{"formula": "ScGaAlN3", "sg": "Imm2", "case": "-1% biaxial strain in the (001) plane", "xc": "rSCAN", "calculated min. direct gap [eV]": 2.364}
{"formula": "ilmenite MnNiO₃", "sg": "R3̄", "xc": "PBE+U", "volume per atom [Å3/atom]": 9.8}